RPBE on rescaled PBEsol geometries gives brittle cleavage on a (0001) plane containing an interstitial oxygen layer in hexagonal Co (P6_3/mmc) (O coverage 4.78 atoms nm⁻² or 1 per 4 primitive 1×1 cells, no net cell charge, cleavage through a 1.98 Å interlayer gap) (remark: not checked against measurements) a change in the rigid work of separation per O atom (from the pure crystal's) of -2.41 eV, a peak traction (in rigid separation, estimated at PBEsol's peak opening) of 19.6 GPa and a relative change in the peak traction (from the pure crystal's, estimated at PBEsol's peak opening) of -32.3 %.